Ca1 H6 Mg1 Sr1 (P-3m1) (superlattice period 2 + 2) was studied in GGA-PBEsol, where its directionally averaged hole effective mass (harmonic mean) equals 0.403 m₀, its Voigt–Reuss–Hill shear modulus equals 42.26 GPa, its Young's modulus E in the Hill approximation equals 99.44 GPa, its elastic stiffness constant C11 equals 104.2 GPa, its elastic stiffness constant C12 equals 17.03 GPa and its elastic stiffness constant C13 equals 28.85 GPa.
Within MACE-MPA-0 (machine-learned potential), B1 Cr1 Mo1 (P4/mbm) (superlattice period 1 + 1) is found to have a compression modulus of 256 GPa.